Calculated properties

- Zr(NMe2)4 adsorbed on Ru(0001), with a quarter layer of O in hcp hollows (2×2), not dissociated, surface concentration 0.99E14 cm-2: r²SCAN+rVV10 (remark: not checked against measurements) adsorption energy (negative if bound) -3.33 eV
- monoclinic HfO2(010) between TiN(001) electrodes with 3.7 more O per nm², Hf atom (bonded to 7 O at 2.16 to 2.30 Å and 1 C at 2.25 Å; bonded to the added C; 3.1 Å into the monoclinic HfO2(010) from the electrode's outer plane) at C on O's site (2.2 Å into the monoclinic HfO2(010) from the electrode's outer plane) in a stack: PBEsol ΔSCF on r²SCAN geometries (remark: atoms' shifts narrowly missed their lab check; one small model of the interface; the shift's zero is unsure by a few tenths of an eV; the frozen core made Hf's shifts 21% too large in test molecules) core-level Hf 4f binding-energy shift (relative to the mean line 3 to 5.5 Å from the metal in the monoclinic HfO2(010) without the defect) -0.22 eV, initial-state part of the Hf 4f shift (relative to the mean line 3 to 5.5 Å from the metal in the monoclinic HfO2(010) without the defect) 0.10 eV, final-state (screening) part of the Hf 4f shift (relative to the mean line 3 to 5.5 Å from the metal in the monoclinic HfO2(010) without the defect) -0.32 eV
- Al–ligand bond scission in Al(CH<sub>3</sub>CH(CH<sub>2</sub>)CH<sub>3</sub>)Cl* yielding AlCl* and CH<sub>3</sub>CH(CH<sub>2</sub>)CH<sub>3</sub>* on the Al/Rh-terminated (110) surface of RhAl: harmonic transition-state theory on optB88-vdW//rev-vdW-DF2 (remark: the same calculation in rev-vdW-DF2 missed its lab check on barriers) log10 of the forward rate constant in s⁻¹ (200 °C) 7.2, log10 of the forward rate constant in s⁻¹ (300 °C) 8.1, log10 of the forward rate constant in s⁻¹ (400 °C) 8.7, log10 of the backward rate constant in s⁻¹ (300 °C, per site at unit coverages) 9.1
- wurtzite AlN with Zn on 16.7% of the cation sites and Ti on 16.7% of the cation sites, (0001) film at +2% biaxial strain, one quasi-random Al32Zn8Ti8N48 cell, single domain: r²SCAN+rVV10 (remark: not checked against measurements) piezoelectric constant e33 2.23 C/m², piezoelectric constant e31 -0.41 C/m², piezoelectric constant e15 -0.12 C/m², piezoelectric constant e31,f of a clamped film -1.50 C/m²
- α-aluminum(III) oxide, carbon-hydrogen pair (C<sub>Al</sub>–H<sub>i</sub>), charge -1, spin 1/2, about C1 symmetry, nucleus: O with 3 Al at 1.75 to 1.83 Å, 2.31 Å from the atom with the most spin: HSE06 (remark: this charge is never the stable one) principal ¹⁷O hyperfine value (smallest in size) -31.2 MHz, principal ¹⁷O hyperfine value (middle in size) -31.4 MHz, principal ¹⁷O hyperfine value (largest in size) -62.7 MHz, core-polarization part of the isotropic ¹⁷O hyperfine coupling 7.71 MHz
- substitutional P at a lattice site 2.2 Å below the stepped Ir(211) surface: rev-vdW-DF2 (remark: metastable, as the impurity lies over 1 eV lower away from the site) height of P above the clean surface's top atoms -2.03 Å, displacement of P from the lattice site 0.53 Å, distance from P to the nearest Ir 2.35 Å, Bader charge of P 0.38 e, largest displacement of a host atom 0.14 Å
- the reaction HI* → H* + I* on Si-terminated tetragonal MoSi2(112): harmonic transition-state theory on RPBE//rev-vdW-DF2 log10 of the forward rate constant in s⁻¹ (200 °C) 11.0, log10 of the forward rate constant in s⁻¹ (300 °C) 11.1, log10 of the forward rate constant in s⁻¹ (400 °C) 11.3, log10 of the backward rate constant in s⁻¹ (300 °C, per site at unit coverages) -3.7, log10 of the reaction probability per collision from the gas (300 °C) -4.2
- amorphous SiO2 with 4.1 OH per nm², pyridine adsorbed, 1.45 nm² cell: r²SCAN+rVV10 (remark: not checked against measurements; one patch of a glass that a learned potential made; the slab has a lower form) molecular adsorption energy (negative if bound) -1.17 eV
- C2H2 adsorbed on Mo/N-terminated β-Mo2N(001): detailed balance with unit sticking on r²SCAN+rVV10//rev-vdW-DF2 (remark: the same calculation in rev-vdW-DF2 missed its lab check on binding energies) log10 of the desorption rate constant in s⁻¹ (200 °C) -14.6, log10 of the desorption rate constant in s⁻¹ (300 °C) -9.2, log10 of the desorption rate constant in s⁻¹ (400 °C) -5.4
- ruthenium monosilicide (Pm-3m), free-standing (111) slab, 0.42 nm thick,, atomic layers: 5, termination: Si on both faces: RPBE on rescaled r²SCAN geometries density of states at the Fermi level 0.494 states/(eV atom)
- gaseous GaBr3(thf), name: tribromo(tetrahydrofuran)gallium: PBE0-D3(BJ)//ωB97X-D3(BJ) (remark: not checked against measurements) vertical ionization energy 9.52 eV, adiabatic ionization energy 9.09 eV, adiabatic electron affinity (the anion is in loosely held pieces) 1.24 eV, anion vertical detachment energy (the anion is in loosely held pieces) 3.34 eV
- amorphous InGaZnO4 of low density (5.53 g/cm³), O atom (bonded to 2 In and 2 Zn; 3.74 Å from the defect) at an O vacancy holding two H (charge +2; as one H on metal and a hydroxyl; the missing O was bonded to 4 In; nearest metals In at 2.3 Å, In at 2.3 Å, In at 2.3 Å, In at 2.6 Å and Ga at 3.6 Å): r2SCAN (remark: not checked against measurements; a learned potential made the glass; without the cell's charged background, about 0.2 eV higher per unit of positive charge; with the core hole its sign may differ) initial-state O 1s binding-energy shift (relative to its element's mean in the defect-free film) 0.67 eV, initial-state O 1s binding-energy shift (relative to the same atom without the defect) 0.25 eV
- amorphous In-Ga-Zn oxide (In:Ga:Zn = 2:3:1), Ga atom (neighbours O at 1.80, 1.86, 1.89, 1.90 and 2.17 Å; nearest metal Zn at 2.84 Å; 2.58 Å from the defect) at interstitial H (charge 0; as H on metal; nearest metals Zn at 1.8 Å, Ga at 2.6 Å, Ga at 2.7 Å, Ga at 2.9 Å and Zn at 3.1 Å): r2SCAN (remark: a learned potential made the glass; this method's Ga and In couplings were 30 to 70% too small in two measured radicals; the isotropic part lacks core polarization; this form is never the stable one in HSE06) isotropic ⁶⁹Ga hyperfine coupling -27.3 MHz, principal ⁶⁹Ga hyperfine value (smallest in size) -26.5 MHz, principal ⁶⁹Ga hyperfine value (middle in size) -27.5 MHz, principal ⁶⁹Ga hyperfine value (largest in size) -27.9 MHz
- Si–O bond cleavage in the silicon oxynitride cluster model Si(NH<sub>2</sub>)<sub>2</sub>(OH)-OSiH<sub>3</sub> by HF<sub>2</sub>⁻ in aqueous solution, microsolvated by 3 extra waters, 1 mol/L etchant, associative route: ωB97M-V/C-PCM//B3LYP-D4 (remark: this method missed its lab check) Gibbs energy of the reactant complex relative to the separated reactants (25 °C) 31.3 kJ/mol, Gibbs energy of the first transition state relative to the separated reactants (Si-F forms, 25 °C) 53.1 kJ/mol, Gibbs energy of the first intermediate relative to the separated reactants (adduct, 25 °C) -19.5 kJ/mol, Gibbs energy of the second transition state relative to the separated reactants (Si-O forms, 25 °C) 46.6 kJ/mol, Gibbs energy of the second intermediate relative to the separated reactants (adduct, 25 °C) 32.3 kJ/mol, Gibbs energy of the third transition state relative to the separated reactants (2 H transfers, 25 °C) 38.1 kJ/mol
- the intermediate in the aqueous cleavage of the Sc-O bond of Sc(OH)F(H2O)-OSc(OH)2(H2O) (a cluster model of Sc2O3) by F⁻, 3 further explicit waters, etchant at 1 mol/L, a path on which the metal first binds the new group; at this point: with the bond whole and a new group other than water on the metal: B3LYP-D4/C-PCM Sc-O distance (bond to the leaving group) 2.151 Å
- dissociation of SF<sub>4</sub>Br into SF<sub>4</sub> and Br in the gas phase: CCSD(T)//ωB97X-D3(BJ) (remark: not checked against measurements; a species has a lower, rearranged form; the neutral has a lower form) bond dissociation energy at 0 K -0.87 eV
- ligand-exchange channel leading from Si(CH<sub>3</sub>)<sub>3</sub>(N(CH<sub>3</sub>)<sub>2</sub>) + Zn(C<sub>2</sub>H<sub>5</sub>)<sub>2</sub> to Si(CH<sub>2</sub>CH<sub>3</sub>)(CH<sub>3</sub>)<sub>2</sub>(N(CH<sub>3</sub>)<sub>2</sub>) + Zn(C<sub>2</sub>H<sub>5</sub>)(CH<sub>3</sub>) in the gas phase: ωB97X-D3(BJ) reaction entropy at 298 K and 1 bar 2.7 J/(mol K), zero-point contribution to the reaction enthalpy -0.4 kJ/mol
- amorphous InGaZnO_x (In/Ga/Zn molar ratio 3/1/2), In atom (bonded to 6 O at 2.08 to 2.53 Å), undefected host, quenched structure no. 3: HSE06 on r²SCAN geometries (remark: such values missed their lab check, which had only other elements; a learned potential made the glass) quadrupole coupling C_Q of ¹¹⁵In 218 MHz
- wurtzite Al<sub>0.67</sub>Sc<sub>0.33</sub>N carrying Hf on the cation sublattice at 4.17% site occupancy and C on the anion sublattice at 4.17% site occupancy, fully relaxed Al<sub>30</sub>Sc<sub>16</sub>Hf<sub>2</sub>C<sub>2</sub>N<sub>46</sub> supercell, one special quasi-random structure: r2SCAN (remark: not checked against measurements) lattice constant a 3.304 Å, lattice constant c 4.974 Å
- isolated As⁰–Te⁰ atom pair, lowest-energy electronic solution found, classical scattering integral over the repulsive part of the pair potential, energy as E<sub>CM</sub>: scalar-relativistic PBE0 (remark: not checked against measurements) momentum-transfer cross section (at 100 eV) 4.88 Å², momentum-transfer cross section (at 300 eV) 3.07 Å², momentum-transfer cross section (at 1000 eV) 1.71 Å², momentum-transfer cross section (at 3000 eV) 0.894 Å²
- w-Zn<sub>0.67</sub>Mg<sub>0.33</sub>O with 4.17% S on the anion sublattice, fully relaxed Zn<sub>32</sub>Mg<sub>16</sub>O<sub>46</sub>S<sub>2</sub> supercell, one special quasi-random structure: HSE06 (remark: not checked against measurements) static permittivity perpendicular to c (at fixed strain) 7.22, static permittivity along c (at fixed strain) 8.30
- m-ZrO<sub>2</sub> (011) slab in vacuum (P21/c, 8 cation layers), with 1 NH in place of 1 O per face in a 38 Å² surface unit cell: one-shot HSE06 on r²SCAN+rVV10 orbitals and geometries (remark: not checked against measurements; sensitive to the arrangement of H) change in ionisation energy from the bare film (from the bulk band edge, mean of both faces) 0.04 eV
- gas-phase dissociative ionization e⁻ + HfCl3(OEt) → HfCl3⁺ + OEt + 2 e⁻: B2GP-PLYP-D3(BJ)//ωB97X-D3(BJ) (remark: not checked against measurements; a structure keeps a stray imaginary mode) thermochemical threshold energy at 0 K 13.25 eV
- Cu (Fm-3m), free-standing 0.61 nm diameter [100] nanowire, 9 atoms per repeat, 300 K, current along the wire: RPBE on rescaled r²SCAN geometries (remark: not checked against measurements) ballistic conductance 5.53 G₀, ballistic conductance per cross-sectional area 1.41 ×10¹⁵ S/m², ratio to the bulk's ballistic conductance per area 1.34, ratio to the bulk's conductivity (at the same constant relaxation time) 1.12